Calculations on NH4HCO2 (Pc) with r²SCAN+rVV10 yield a mass per unit volume of 1.39 g/cm3, an energy relative to competing phases of 56 meV per atom and an E_coh of 4.07 eV atom⁻¹.

With r2SCAN, we obtain for Ge1 O6 Si2 (Cm) a total magnetic moment per atom of 0.00 Bohr magnetons per atom.

Calculations on Ba2 Cd1 O6 W1 (I4/m) with HSE06 yield a calculated smallest direct gap of 4.84 eV, a calculated E_gap with SO coupling of 4.59 eV, a mass per unit volume of 7.61 g/cm3 and an energy relative to competing phases of -29 meV per atom.

With r2SCAN, we obtain for Ga2 Na2 O3 (C2/m) a formation energy of -1.78 eV atom⁻¹.

Calculations on B1 Li3 N2 (C2/m) with r2SCAN yield a mass per unit volume of 1.80 g/cm3, an energy relative to competing phases of 32 meV per atom and an E_coh of 4.34 eV atom⁻¹. When B1 Li3 N2 (α, tetragonal, P42212) is measured, the density is 1.747 g/cm³ (calculated from X-ray cell).

Calculations on Al1 Au1 Cu1 Mn1 (F-43m) with r2SCAN yield a mass per unit volume of 9.73 g/cm3, an energy relative to competing phases of 42 meV per atom, an E_coh of 3.82 eV atom⁻¹ and a DOS at EF of 0.34 per eV per atom.

With r²SCAN+D4, we obtain for C1 Cl2 N2 S2 (Pbcm) a formation energy of 0.07 eV atom⁻¹.

With r2SCAN, we obtain for Sc2Fe3Co (R-3m) a maximum local moment m_max of 2.62 μ_B, a magnetic polarization J of 0.91 T and a magnitude of the spin polarisation P at the Fermi energy of 19 %.

Calculations on Cr1 Fe1 Ge2 Hf2 (P21/m) (double counting: fixed, kelvin: 600) with PBEsol+DMFT at 600 K with a fixed double counting yield a proportion of states on the magnetic ions at the poorer edge of the DMFT band gap, defined as 0 if the gap is absent or set by a broad band of 0.0 %.

Calculations on C10H10O2S2 (P-1) with r²SCAN+D4 yield a volume per atom of 10.3 Å3/atom.

With r2SCAN, we obtain for Be3 H1 Ni4 (I-4m2) a mass per unit volume of 6.65 g/cm3, an energy relative to competing phases of 15 meV per atom, an E_coh of 4.38 eV atom⁻¹ and a DOS at EF of 0.25 per eV per atom.

Calculations on C15 TaCr2 with PBE yield a formation energy of -0.12 eV atom⁻¹. Experimentally, it has a formation enthalpy of -27 kJ/mol (cubic, 298 K).

With PBE, we obtain for Cs2 Tl1 (Fm-3m) a total magnetic moment per atom of 0.00 Bohr magnetons per atom.

With PBEsol+U+V, we obtain for Ba3 Mn2 O8 (R-3m) (element: Mn) a mean linear-response U of 7.15 eV, a mean linear-response V (metal–ligand) of 2.24 eV and a PBEsol+U+V d-orbital weight at the VBM of 20 %.

With r2SCAN, we obtain for Li2 P1 Pt1 (P63/mmc) a compression modulus of 78 GPa.

With HSE06, we obtain for Hg3 O8 Re2 S2 (Cmce) a calculated smallest direct gap of 4.98 eV, a calculated E_gap with SO coupling of 4.90 eV, a mass per unit volume of 5.46 g/cm3 and an energy relative to competing phases of -23 meV per atom.

Calculations on Fr4 Po2 Se1 Sn1 (Cm) with HSE06 yield a calculated smallest direct gap of 2.25 eV.

Calculations on ThNiC (P42/mmc) with r2SCAN yield a formation energy of -0.39 eV atom⁻¹.

Calculations on Eu2 F2 Se1 (P-3m1) with r²SCAN+rVV10 yield a total magnetic moment per atom of 2.80 Bohr magnetons per atom.

Calculations on As2 Cr1 O7 (P1) with r²SCAN+U yield a volume per atom of 11.9 Å3/atom.

With r²SCAN+U, we obtain for Cr1 Mn2 O6 (P-1) a mass per unit volume of 4.85 g/cm3 and an energy relative to competing phases of 21 meV per atom.

Calculations on Ca2AuSb (Pnma) with r²SCAN+rVV10 yield a calculated electronic band gap of 0.00 eV.

Calculations on CsNaSb2 (C2221) with HSEsol yield a calculated smallest direct gap of 0.72 eV and a mass per unit volume of 4.15 g/cm3.

Calculations on B1 C1 Co2 O6 (P-1) with r2SCAN yield a volume per atom of 8.8 Å3/atom.